hexagonal MoN (molybdenum mononitride) [#194], +1.5% shear strain between [0001] and [11-20] by DFT-r2SCAN => density of states within about 0.2 eV of the Fermi level 0.361 states/eV per atom, energy relative to the unstrained cell 1.629 meV/atom, shear stress 3.483 GPa
Al3BiTe2 [I4/mmm], on the lattice of In3BiTe2 by LAK => density of states within about 0.2 eV of the Fermi level 0.423 states/eV per atom
orthorhombic TiRuNi3Al3 [#38] by DFT-PBEsol => density of states within about 0.2 eV of the Fermi level 0.623 states/eV per atom
tetragonal ordered GaTe0.5S0.5 [#123] by DFT-r2SCAN => density of states within about 0.2 eV of the Fermi level 0.326 states/eV per atom, mean Fermi velocity 9.317 10⁵ m/s
hexagonal CaCu [#194] by DFT-PBEsol (remark: doubtful) => density of states within about 0.2 eV of the Fermi level 0.532 states/eV per atom
tetragonal Co3Ni2Si5 [#123] by DFT-PBEsol => density of states within about 0.2 eV of the Fermi level 0.636 states/eV per atom, spin polarisation near the Fermi level -33.06 %, elastic constant C11 224.2 GPa, elastic constant C12 233.0 GPa, elastic constant C13 204.8 GPa, elastic constant C33 220.4 GPa
orthorhombic ordered Ba0.5Sr0.5NiZnGe2 [#21] by SCAN+rVV10 => density of states within about 0.2 eV of the Fermi level 0.468 states/eV per atom
hexagonal Ni6Ge2Si [#189] by DFT-HSE06 => density of states within about 0.2 eV of the Fermi level 0.191 states/eV per atom
monoclinic HfVS3Se [#6] by PBEsol+SOC => density of states within about 0.2 eV of the Fermi level 0.510 states/eV per atom, largest spin moment on one atom 1.089 μB, largest orbital moment on one atom, in size 0.022 μB
tetragonal Ba2Sr2Zn [#139], +2.25% uniaxial strain along [100], other dimensions held by AM05 => density of states within about 0.2 eV of the Fermi level 0.964 states/eV per atom, energy relative to the unstrained cell 2.673 meV/atom, uniaxial stress, positive in tension 0.950 GPa
rhombohedral Ca2Rh3Zn [#166], +2% uniaxial strain along [0001] by SOGGA => density of states within about 0.2 eV of the Fermi level 0.975 states/eV per atom, energy relative to the unstrained cell 3.488 meV/atom, uniaxial stress, positive in tension 3.209 GPa
NiGaO3 [P63/mmc], on the lattice of MnGaO3 by WC => density of states within about 0.2 eV of the Fermi level 0.277 states/eV per atom, spin polarisation near the Fermi level 99.68 %, largest spin moment on one atom 0.802 μB
cubic LiHfPd2 [#225] by DFT (LDA) => density of states within about 0.2 eV of the Fermi level 0.594 states/eV per atom, mean Fermi velocity 5.957 10⁵ m/s, elastic constant C11 139.9 GPa, elastic constant C12 144.8 GPa, elastic constant C44 36.21 GPa
Ru5Ir2Ni [R-3m], on the lattice of Ru5Co2Ni by DFT-r2SCAN => density of states within about 0.2 eV of the Fermi level 1.380 states/eV per atom
Nb2VNi [Ama2], +1.6% uniaxial strain along [010] by DFT-PBEsol => density of states within about 0.2 eV of the Fermi level 1.353 states/eV per atom, energy relative to the unstrained cell 2.475 meV/atom, uniaxial stress, positive in tension 3.246 GPa
orthorhombic Ba2IrCuCd4 [#38] by DFT-PBEsol => density of states within about 0.2 eV of the Fermi level 0.506 states/eV per atom